DFT results

a-In–Ga–Zn–O with cation ratio In:Ga:Zn = 3:2:1, O atom (bonded to 1 In, 1 Ga and 2 Zn; to 1 Ga and 2 Zn without the defect; 2.47 Å from the defect) at an O vacancy holding two H (charge 0; as two H on metals; the missing O was bonded to 2 In, 1 Ga and 1 Zn; nearest metals Zn at 1.7 Å, Ga at 2.0 Å, In at 2.8 Å, In at 2.8 Å and In at 3.2 Å); HSE06 on r²SCAN geometries (remark: such values missed their lab check; a learned potential made the glass; includes a lasting rearrangement of the glass); ¹⁷O QCC (C_Q): -2.66 MHz
amorphous In-Ga-Zn oxide (In:Ga:Zn = 2:1:2), O atom (bonded to 2 In and 1 Ga; 2.98 Å from the defect) at an O vacancy holding one H (charge +1; as H on metal; the missing O was bonded to 3 In and 1 Zn; nearest metals In at 1.8 Å, Zn at 2.0 Å, In at 2.2 Å, Ga at 3.5 Å and Zn at 3.7 Å); r2SCAN (remark: such values missed their lab check; a learned potential made the glass; includes a lasting rearrangement of the glass); ¹⁷O QCC (C_Q): 4.91 MHz; quadrupolar asymmetry: 0.15
In-Zn-O in the amorphous phase (In:Zn at. ratio 5:1), O atom (bonded to 1 In and 3 Zn; 3.13 Å from the defect) at an O vacancy holding two H (charge +2; as one H on metal and a hydroxyl; the missing O was bonded to 2 In and 1 Zn; nearest metals Zn at 1.9 Å, In at 2.3 Å, In at 2.5 Å, Zn at 2.7 Å and In at 3.4 Å); r2SCAN (remark: such values missed their lab check; a learned potential made the glass); ¹⁷O QCC (C_Q): -0.41 MHz; quadrupolar asymmetry: 0.88
Ga-Zn-O in the amorphous phase (Ga:Zn at. ratio 2:1), O atom (bonded to 3 Ga; 2.45 Å from the defect) at an O vacancy holding one H (charge -1; as H on metal; the missing O was bonded to 2 Ga and 2 Zn; nearest metals Ga at 1.6 Å, Ga at 2.1 Å, Zn at 2.4 Å, Zn at 3.3 Å and Zn at 3.4 Å); LAK on r²SCAN geometries (remark: such values missed their lab check; a learned potential made the glass; metals trap two of the electrons; includes a lasting rearrangement of the glass); ¹⁷O QCC (C_Q): 4.70 MHz
In-Ga-O in the amorphous phase (In:Ga at. ratio 1:5), O atom (bonded to 1 In and 2 Ga; 2.94 Å from the defect) at an O vacancy (charge +2; the missing O was bonded to 3 Ga; nearest metals Ga at 1.4 Å, Ga at 2.2 Å, Ga at 2.4 Å, Ga at 3.4 Å and Ga at 3.5 Å); LAK on r²SCAN geometries (remark: such values missed their lab check; a learned potential made the glass; the structure isn't a minimum in HSE06; includes a lasting rearrangement of the glass); ¹⁷O QCC (C_Q): 4.17 MHz
amorphous InGaZnO4, O atom (bonded to 2 In, 1 Ga and 1 Zn; 2.85 Å from the defect) at an O vacancy (charge +2; the missing O was bonded to 2 Ga and 1 Zn; nearest metals Zn at 2.1 Å, Ga at 2.4 Å, Zn at 2.9 Å, Ga at 2.9 Å and In at 3.1 Å); r2SCAN (remark: such values missed their lab check; a learned potential made the glass); ¹⁷O QCC (C_Q): 3.05 MHz; quadrupolar asymmetry: 0.54
Ga-Zn-O in the amorphous phase (Ga:Zn at. ratio 1:1), O atom (bonded to 2 Ga and 1 Zn; 3.46 Å from the defect) at interstitial H (charge -1; as a hydroxyl; nearest metals Zn at 2.4 Å, Zn at 2.5 Å, Ga at 2.6 Å, Zn at 2.7 Å and Ga at 2.9 Å); HSE06 on r²SCAN geometries (remark: such values missed their lab check; a learned potential made the glass; metals trap two of the electrons); ¹⁷O QCC (C_Q): 6.09 MHz
a-In–Ga–Zn–O with cation ratio In:Ga:Zn = 1:4:1, O atom (bonded to 1 In, 1 Ga and 1 Zn; 3.40 Å from the defect) at an O vacancy (charge 0; the missing O was bonded to 1 In and 2 Ga; nearest metals Ga at 1.3 Å, In at 1.9 Å, Ga at 2.0 Å, Zn at 3.3 Å and Ga at 3.4 Å); HSE06 on r²SCAN geometries (remark: such values missed their lab check; a learned potential made the glass); ¹⁷O QCC (C_Q): 5.41 MHz
Ga-Zn-O in the amorphous phase (Ga:Zn at. ratio 5:1), O atom (bonded to 3 Ga; to 3 Ga and 1 Zn without the defect; 2.77 Å from the defect) at an O vacancy with one H 3.9 Å away (charge +1; as H on metal; the missing O was bonded to 3 Ga; the metals nearest to the vacant site are Ga at 1.8 Å, Ga at 2.1 Å, Ga at 2.4 Å, Ga at 2.9 Å and Ga at 3.2 Å); r2SCAN (remark: such values missed their lab check; a learned potential made the glass); ¹⁷O QCC (C_Q): 4.16 MHz; quadrupolar asymmetry: 0.14
In-Zn-O in the amorphous phase (In:Zn at. ratio 2:1), O atom (bonded to 3 In and 1 Zn at 2.06 to 2.37 Å), non-defective cell, melt-quench realization 6; HSE06 on r²SCAN geometries (remark: such values missed their lab check; a learned potential made the glass); ¹⁷O QCC (C_Q): 2.63 MHz
a-In–Ga–Zn–O with cation ratio In:Ga:Zn = 5:1:6, O atom (bonded to 3 In and 1 Zn at 2.04 to 2.36 Å), non-defective cell, melt-quench realization 7; r2SCAN (remark: such values missed their lab check; a learned potential made the glass; the sign means little, as η is near 1); ¹⁷O QCC (C_Q): -2.56 MHz; quadrupolar asymmetry: 0.92
In-Zn-O in the amorphous phase (In:Zn at. ratio 1:1), O atom (bonded to 3 In and 1 Zn; 2.87 Å from the defect) at an O vacancy (charge 0; the missing O was bonded to 2 In and 2 Zn; nearest metals In at 1.7 Å, In at 2.0 Å, Zn at 2.1 Å, Zn at 2.5 Å and In at 3.6 Å); HSE06 on r²SCAN geometries (remark: such values missed their lab check; a learned potential made the glass; the sign means little, as η is near 1); ¹⁷O QCC (C_Q): -1.76 MHz
a-In–Ga–Zn–O with cation ratio In:Ga:Zn = 3:1:1, O atom (bonded to 3 In and 2 Zn; to 3 In and 1 Zn without the defect; 3.70 Å from the defect) at an O vacancy holding one H (charge -1; as H on metal; the missing O was bonded to 2 In and 1 Ga; nearest metals In at 2.0 Å, Ga at 2.2 Å, In at 2.3 Å, In at 3.4 Å and Ga at 3.6 Å); r2SCAN (remark: such values missed their lab check; a learned potential made the glass; metals trap two of the electrons, and in HSE06 such forms are almost never as stable as charge +1); ¹⁷O QCC (C_Q): -2.35 MHz; quadrupolar asymmetry: 0.77
amorphous Ga-Zn oxide (Ga:Zn = 1:2), O atom (bonded to 4 Zn; 3.35 Å from the defect) at an O vacancy holding one H (charge +1; as H on metal; the missing O was bonded to 3 Ga; nearest metals Ga at 1.8 Å, Ga at 1.9 Å, Ga at 2.5 Å, Zn at 3.4 Å and Zn at 3.6 Å); r2SCAN (remark: such values missed their lab check; a learned potential made the glass; includes a lasting rearrangement of the glass; the sign means little, as η is near 1); ¹⁷O QCC (C_Q): -1.90 MHz; quadrupolar asymmetry: 0.95
In-Zn-O in the amorphous phase (In:Zn at. ratio 1:2), O atom (bonded to 4 Zn; 3.49 Å from the defect) at an O vacancy holding one H (charge +1; as H on metal; the missing O was bonded to 1 In and 3 Zn; nearest metals Zn at 1.9 Å, Zn at 1.9 Å, In at 2.4 Å, Zn at 2.8 Å and In at 3.0 Å); r2SCAN (remark: such values missed their lab check; a learned potential made the glass; includes a lasting rearrangement of the glass); ¹⁷O QCC (C_Q): -1.61 MHz; quadrupolar asymmetry: 0.51
In-Ga-O in the amorphous phase (In:Ga at. ratio 1:2), O atom (bonded to 3 Ga; 2.58 Å from the defect) at an O vacancy (charge +2; the missing O was bonded to 1 In and 2 Ga; nearest metals In at 2.1 Å, Ga at 2.2 Å, Ga at 2.4 Å, Ga at 3.0 Å and Ga at 3.7 Å); r2SCAN (remark: such values missed their lab check; a learned potential made the glass; includes a lasting rearrangement of the glass); ¹⁷O QCC (C_Q): 5.94 MHz; quadrupolar asymmetry: 0.29
a-In–Ga–Zn–O with cation ratio In:Ga:Zn = 2:1:3, O atom (bonded to 3 In and 1 Ga; 3.93 Å from the defect) at interstitial H (charge -1; as a hydroxyl; nearest metals Zn at 2.4 Å, Ga at 2.4 Å, Zn at 2.4 Å, Zn at 2.7 Å and Ga at 3.1 Å); r2SCAN (remark: such values missed their lab check; a learned potential made the glass; it may ionize in a larger cell; metals trap two of the electrons, and in HSE06 such forms are almost never as stable as charge +1); ¹⁷O QCC (C_Q): -1.91 MHz; quadrupolar asymmetry: 0.69
amorphous In-Ga-Zn oxide (In:Ga:Zn = 2:3:1), O atom (bonded to 1 In, 2 Ga and 1 Zn; to 1 In and 3 Ga without the defect; 2.59 Å from the defect) at an O vacancy with one H 3.9 Å away (charge -1; as H on metal; the missing O was bonded to 1 In, 2 Ga and 1 Zn; the metals nearest to the vacant site are Zn at 1.5 Å, Ga at 1.8 Å, Ga at 2.1 Å, Zn at 2.6 Å and In at 3.6 Å); HSE06 on r²SCAN geometries (remark: such values missed their lab check; a learned potential made the glass; metals trap two of the electrons, and in HSE06 such forms are almost never as stable as charge +1; the sign means little, as η is near 1); ¹⁷O QCC (C_Q): 4.62 MHz
In-Ga-O in the amorphous phase (In:Ga at. ratio 2:1), O atom (bonded to 2 In and 2 Ga; 3.65 Å from the defect) at interstitial H (charge -1; as a hydroxyl; nearest metals Ga at 2.3 Å, Ga at 2.4 Å, In at 2.6 Å, In at 2.8 Å and Ga at 3.0 Å); r2SCAN (remark: such values missed their lab check; a learned potential made the glass; it may ionize in a larger cell; metals trap two of the electrons, and in HSE06 such forms are almost never as stable as charge +1; includes a lasting rearrangement of the glass); ¹⁷O QCC (C_Q): -2.87 MHz; quadrupolar asymmetry: 0.75
amorphous Ga2O3, O atom (bonded to 3 Ga at 1.84 to 1.94 Å) (the highest in coupling of 3 such), defect-free, quenched sample 7; r2SCAN (remark: such values missed their lab check; a learned potential made the glass); ¹⁷O QCC (C_Q): 6.92 MHz; quadrupolar asymmetry: 0.23
Ga-Zn-O in the amorphous phase (Ga:Zn at. ratio 1:5), O atom (bonded to 3 Zn; 2.94 Å from the defect) at an O vacancy holding one H (charge -1; as H on metal; the missing O was bonded to 1 Ga and 2 Zn; nearest metals Ga at 1.5 Å, Zn at 1.5 Å, Zn at 1.9 Å, Zn at 3.1 Å and Zn at 3.2 Å); LAK on r²SCAN geometries (remark: such values missed their lab check; a learned potential made the glass; it may ionize in a larger cell; metals trap two of the electrons, and in HSE06 such forms are almost never as stable as charge +1); ¹⁷O QCC (C_Q): 2.05 MHz
a-In–Ga–Zn–O with cation ratio In:Ga:Zn = 1:3:6, O atom (bonded to 1 Ga and 2 Zn; 3.77 Å from the defect) at an O vacancy holding one H (charge +1; as H on metal; the missing O was bonded to 4 Zn; nearest metals Zn at 2.0 Å, Zn at 2.0 Å, Zn at 2.9 Å, Zn at 2.9 Å and Zn at 3.3 Å); r2SCAN (remark: such values missed their lab check; a learned potential made the glass); ¹⁷O QCC (C_Q): 5.04 MHz; quadrupolar asymmetry: 0.51
amorphous In-Ga oxide (In:Ga = 1:1), O atom (bonded to 1 In and 2 Ga at 1.86 to 2.05 Å), defect-free, quenched sample 5; r2SCAN (remark: such values missed their lab check; a learned potential made the glass); ¹⁷O QCC (C_Q): 4.10 MHz; quadrupolar asymmetry: 0.55
amorphous In-Ga-Zn oxide (In:Ga:Zn = 1:2:1), O atom (bonded to 2 Ga and 1 Zn; 3.43 Å from the defect) at an O vacancy (charge 0; the missing O was bonded to 1 In and 3 Ga; nearest metals Ga at 1.4 Å, In at 2.0 Å, Ga at 2.3 Å, Ga at 2.6 Å and Ga at 3.5 Å); LAK on r²SCAN geometries (remark: such values missed their lab check; a learned potential made the glass); ¹⁷O QCC (C_Q): 4.41 MHz